Simulation summary

1. adsorbate-free Pd(111), surface Pd atom (bonded to 9 Pd, and to 2 C of the adsorbate; 0.1 Å above the adsorbate-free surface's top heavy atom; one of 2 alike) beside reacted MgCp2 (split into C5H5Mg (on Pd) and C5H5 (on Pd)), coverage 0.95 per nm²: r2SCAN+rVV10 (remark: other products may be lower) smallest bonded Pd–Pd distance 2.75 Å, longest Pd-Pd bond distance 2.86 Å, minimum Pd–C bond distance to the adsorbed species 2.19 Å, d_max(Pd–C) to the adsorbate 2.23 Å